DFT results

We ran transition-state theory on PBE0-D3(BJ) on r2SCAN+rVV10 geometries on one Kr atom in a-LaAlO3 (remark: not checked against measurements; a learned potential made the glass; uncertain by an order of magnitude or more; a real film may be far more permeable; in some cells a lower path may be missing, or what the saddle joins is unconfirmed, or the barrier is only a lower bound for its path) and found that its dilute-gas permeability at 25 °C (log10 of the value in mol/(m s Pa), median of 5 cells) is -89.3, its dilute-gas permeability at 200 °C (log10 of the value in mol/(m s Pa), median of 5 cells) is -61.7 and its dilute-gas permeability at 400 °C (log10 of the value in mol/(m s Pa), median of 5 cells) is -47.8.
When one H2O molecule in a-GeSe is calculated with transition-state theory on r2SCAN+rVV10 (remark: not checked against measurements; a learned potential made the glass; uncertain by an order of magnitude or more; a real film may be far more permeable; in some cells a lower path may be missing, or what the saddle joins is unconfirmed, or the barrier is only a lower bound for its path), the dilute-gas permeability at 200 °C (log10 of the value in mol/(m s Pa), median of 5 cells) is -22.5 and the dilute-gas permeability at 400 °C (log10 of the value in mol/(m s Pa), median of 5 cells) is -20.4.
We ran transition-state theory on PBE0-D3(BJ) on r2SCAN+rVV10 geometries on one Cl2 molecule in normal-density amorphous SiO2 generated by bond switching (remark: not checked against measurements; the glass is a bond-switching model; may hold only below about 10^4 Pa; uncertain by an order of magnitude or more; a real film may be far more permeable) and found that its dilute-gas permeability at 25 °C (log10 of the value in mol/(m s Pa), median of 5 cells) is -43.7.
We ran transition-state theory on r2SCAN on r2SCAN+rVV10 geometries on one CO molecule in a-GeS2 (remark: not checked against measurements; a learned potential made the glass; uncertain by an order of magnitude or more; a real film may be far more permeable; in some cells the barrier is only a lower bound for its path, or one of the path's saddles is unconfirmed, so the barrier may be too low) and found that its dilute-gas permeability at 25 °C (log10 of the value in mol/(m s Pa), median of 5 cells) is -27.6, its dilute-gas permeability at 200 °C (log10 of the value in mol/(m s Pa), median of 5 cells) is -22.9 and its dilute-gas permeability at 400 °C (log10 of the value in mol/(m s Pa), median of 5 cells) is -20.4.